Computed values

r2SCAN+rVV10 predicts that calcium hexafluorozirconate (P-31c) has a crystallographic density Dx of 3.26 g cm⁻³, a formation energy ΔEcp relative to the most competing phases of 73 meV/atom and a cohesion energy of 5.81 eV atom⁻¹.

r2SCAN+rVV10 gives IrB (P-6m2) a crystallographic density Dx of 15.77 g cm⁻³, a formation energy ΔEcp relative to the most competing phases of 30 meV/atom, a cohesion energy of 7.15 eV atom⁻¹ and a N(EF) of 0.41 per eV per atom.

r2SCAN gives TmTaO4 (P2/c) a crystallographic density Dx of 9.68 g cm⁻³ and a formation energy ΔEcp relative to the most competing phases of -71 meV/atom.

r2SCAN predicts that GaHf₂N (P6₃/mmc) has a crystallographic density Dx of 11.90 g cm⁻³, a formation energy ΔEcp relative to the most competing phases of 46 meV/atom, a cohesion energy of 6.30 eV atom⁻¹ and a N(EF) of 0.29 per eV per atom.

r2SCAN+rVV10 predicts that IrThCa (Cmcm) has a crystallographic density Dx of 8.75 g cm⁻³, a formation energy ΔEcp relative to the most competing phases of 76 meV/atom, a cohesion energy of 6.01 eV atom⁻¹ and a N(EF) of 0.75 per eV per atom.

r2SCAN gives LiCl (P63mc) a crystallographic density Dx of 1.72 g cm⁻³ and a formation energy ΔEcp relative to the most competing phases of -2022 meV/atom. In experiments on LiCl (rock-salt, Fm-3m), the density is 2.068 g/cm³ (298 K).

PBEsol predicts that Os₃Ni₃ScP₄ (P-6) has a crystallographic density Dx of 10.80 g cm⁻³ and a N(EF) of 0.40 per eV per atom.

r2SCAN predicts that Rh₆SiAsP (P3m1) has a crystallographic density Dx of 9.52 g cm⁻³, a formation energy ΔEcp relative to the most competing phases of 6 meV/atom, a cohesion energy of 5.55 eV atom⁻¹ and a N(EF) of 0.42 per eV per atom.

rev-vdW-DF2 gives ThW2O8 (I-4) a crystallographic density Dx of 7.55 g cm⁻³ and a formation energy ΔEcp relative to the most competing phases of 56 meV/atom.

r2SCAN+rVV10 predicts that ZrPbSi₂O₈ (I-4) has a crystallographic density Dx of 6.57 g cm⁻³, a formation energy ΔEcp relative to the most competing phases of 77 meV/atom and a cohesion energy of 6.14 eV atom⁻¹.

r2SCAN predicts that CdSrOS (P6₃mc) has a crystallographic density Dx of 4.77 g cm⁻³, a formation energy ΔEcp relative to the most competing phases of -18 meV/atom and a cohesion energy of 4.08 eV atom⁻¹.

r2SCAN+U gives BaSrFe2O6 (P4/mmm) a crystallographic density Dx of 6.03 g cm⁻³ and a N(EF) of 0.136 per eV per atom.

BEEF-vdW predicts that LiCuTa2S4 (R-3m) has a crystallographic density Dx of 6.86 g cm⁻³.

r2SCAN gives Hg₂NaKF₆ (Pmc2₁) a crystallographic density Dx of 5.99 g cm⁻³ and a cohesion energy of 2.95 eV atom⁻¹.

r2SCAN predicts that Pt₂O₃Cl₂ (I4₁) has a crystallographic density Dx of 7.20 g cm⁻³, a formation energy ΔEcp relative to the most competing phases of 76 meV/atom and a cohesion energy of 3.75 eV atom⁻¹.

r2SCAN gives Sm2Bi4O9 (Ibam) a crystallographic density Dx of 8.13 g cm⁻³ and a formation energy ΔEcp relative to the most competing phases of -7 meV/atom.

r2SCAN predicts that PtLuCa (I4/mmm) has a crystallographic density Dx of 8.80 g cm⁻³, a formation energy ΔEcp relative to the most competing phases of 98 meV/atom, a cohesion energy of 4.89 eV atom⁻¹ and a N(EF) of 0.57 per eV per atom.

r2SCAN predicts that Sr₃H₁₀B₂F₂ (P-1) has a crystallographic density Dx of 2.96 g cm⁻³, a formation energy ΔEcp relative to the most competing phases of -1 meV/atom and a cohesion energy of 3.67 eV atom⁻¹.

r2SCAN gives PbRh₂Th₂ (Cmmm) a crystallographic density Dx of 11.98 g cm⁻³, a cohesion energy of 5.97 eV atom⁻¹ and a N(EF) of 0.501 per eV per atom.

r2SCAN gives SnRb₄O₄ (P-1) a crystallographic density Dx of 4.29 g cm⁻³, a formation energy ΔEcp relative to the most competing phases of -77 meV/atom and a cohesion energy of 3.58 eV atom⁻¹.

r2SCAN+rVV10 gives HgSb2F12 (R-3) a crystallographic density Dx of 5.33 g cm⁻³, a formation energy ΔEcp relative to the most competing phases of 6 meV/atom and a cohesion energy of 3.46 eV atom⁻¹.

r2SCAN gives ZnIrZr (Pnma) a crystallographic density Dx of 11.32 g cm⁻³, a formation energy ΔEcp relative to the most competing phases of 86 meV/atom, a cohesion energy of 5.47 eV atom⁻¹ and a N(EF) of 0.49 per eV per atom.

r2SCAN predicts that Cu₃Ba₂Si (P6/mmm) has a crystallographic density Dx of 5.45 g cm⁻³, a formation energy ΔEcp relative to the most competing phases of 115 meV/atom, a cohesion energy of 3.51 eV atom⁻¹ and a N(EF) of 0.53 per eV per atom.

r2SCAN gives TiAsTe (Immm) a crystallographic density Dx of 6.83 g cm⁻³, a formation energy ΔEcp relative to the most competing phases of 14 meV/atom, a cohesion energy of 4.03 eV atom⁻¹ and a N(EF) of 0.12 per eV per atom.